Calculated properties

At the r2SCAN level, BaRu2AsP (I4mm) (remark: metallic, and in good metals electrons carry most of the heat) shows a Wiedemann–Franz estimate of κe at T = 300 K of 27 W m⁻¹ K⁻¹, a K/G of 1.95, a longitudinal elastic wave velocity (vl) of 4.64 km s⁻¹, a vt of 2.56 km s⁻¹, a mean acoustic wave velocity of 2.85 km s⁻¹, a θD of 309 K and a glass limit of κ_lat of 0.72 W m⁻¹ K⁻¹.

According to r2SCAN, Ti2RhGa (F-43m) has a magnetic moment of 0.51 μB per atom.

According to r²SCAN+rVV10 shifted to the HSE06 gap, Cd2SbCl (I-42d) has a n(E ⊥ c) at 589 nm of 2.89 and a refractive index along the c axis at 589 nm of 3.28.

According to r2SCAN, MgGa2Sn (P4/mmm) has a ρ × λ (worst axis) of 7.45 ×10⁻¹⁶ Ω m².